DFT results

Sr2YGaO5 in Cc was studied in r2SCAN+U, where its formation energy per atom equals -3.06 eV/atom.
Within r2SCAN+rVV10, ZnGa(CN2)N in Pmn21 is found to have a theoretical band gap E_g of 2.86 eV.